GaN, platinum in an interstitial position, charge +3, spin 1/2, about C1 symmetry, nucleus: Ga with 4 N at 1.82 to 2.22 Å, 1 Pt at 2.40 Å and 2 Ga at 2.63 to 2.73 Å, 2.4 Å from the atom with the most spin / PBEsol on HSE06 geometries (remark: this charge is never the stable one) / nuclear quadrupole coupling constant (NQCC) of gallium-69: -55.6 MHz / integrated spin magnetization in the atom's Voronoi volume: -0.001 electrons